Simulation summary

Sn2Pb2SeTe3 (I4/mmm); PET-OMAD-S (machine-learned potential); formation energy: -0.35 eV atom⁻¹
Co5Ti6 (Immm); PET-OMat-S (machine-learned potential); formation energy: -0.32 eV atom⁻¹
CrPt12 (Im-3); GGA-PBEsol (remark: not the ground state); formation energy: 0.01 eV atom⁻¹
Ba2Au6Tl5In (Pm); AM05 (remark: doubtful: it includes the strain energy of another functional's geometry); formation energy: -0.29 eV atom⁻¹
Pd5Ag2Sb (I4/mmm); r²SCAN; formation energy: -0.25 eV atom⁻¹
CaAuSb (P63mc); PET-OMat-S (machine-learned potential); formation energy: -0.82 eV atom⁻¹
Li3PdGa2Al3 (P-62m); r²SCAN; formation energy: -0.41 eV atom⁻¹
Zn2Cd3Se3Te2 (R3m); r²SCAN; formation energy: -0.66 eV atom⁻¹
CaAuAs (P4/nmm); r²SCAN+D3(BJ) (remark: doubtful: it includes the strain energy of another functional's geometry); formation energy: -0.82 eV atom⁻¹
NiAu6In2 (C2/m); BLYP (remark: doubtful: it includes the strain energy of another functional's geometry); formation energy: 0.08 eV atom⁻¹
Cr3B4 (Immm); DFT-LDA (remark: doubtful: it includes the strain energy of another functional's geometry); formation energy: -0.51 eV atom⁻¹; vs experiment: formation enthalpy -281.2 kJ/mol (orthorhombic, 298 K)
CoWSb2 (P63/mmc); PET-OMat-S (machine-learned potential); formation energy: 0.30 eV atom⁻¹
NbSn2S6 (C2/m); r²SCAN (remark: doubtful: it includes the strain energy of another functional's geometry); formation energy: -0.69 eV atom⁻¹
GaSeS (Pmna); GGA-PBEsol (remark: doubtful: it relaxed to a cell whose proportions differ from the given one's by over 8%); formation energy: -0.47 eV atom⁻¹
Na2AlGaTe4 (Pc); GGA-PBEsol; formation energy: -0.58 eV atom⁻¹
KAgF3 (Pm-3m); GGA-PBEsol; formation energy: -1.86 eV atom⁻¹